DFT results

With SevenNet-0 (machine-learned potential), we obtain for Ag3 Ca1 Sr2 (space group P4/mmm) a bulk elastic modulus of 31 GPa. Calculations on Br2 Ca1 N2 Sr3 (space group Pm) with GGA-PBEsol yield a bulk elastic modulus of 52 GPa. Calculations on Ni4 Si4 Ti1 Zr1 (space group Cmmm) with HSE06 yield a bulk elastic modulus of 183 GPa. With GGA-PBEsol, we obtain for Nb2 O8 Pd3 (space group P-1) a bulk elastic modulus of 66 GPa. With GGA-PBEsol, we obtain for Cu3 Sc3 Se8 Si1 (space group P-4) a bulk elastic modulus of 51 GPa. With MACE-MPA-0 (machine-learned potential), we obtain for Ag1 Ge2 Pd1 Y1 (space group I-4m2) a bulk elastic modulus of 93 GPa. Calculations on Mo3 Nb2 Si1 (space group Cmmm) with PET-OMat-S (machine-learned potential) yield a bulk elastic modulus of 204 GPa. Calculations on Cl1 N2 Sr2 (space group C2/c) with r²SCAN yield a bulk elastic modulus of 49 GPa. Calculations on Pt2PdGa (space group P4/mmm) with GGA-PBEsol yield a bulk elastic modulus of 224 GPa. Calculations on Ge1 Mo2 Si1 (space group Cmmm) with PET-OMat-S (machine-learned potential) yield a bulk elastic modulus of 171 GPa. With PET-MAD-S 1.6 (machine-learned potential), we obtain for Be3Cd5S8 (space group R3m) a bulk elastic modulus of 66 GPa. Calculations on CsRbH2Cl4 (space group I422) with WC yield a bulk elastic modulus of 12 GPa.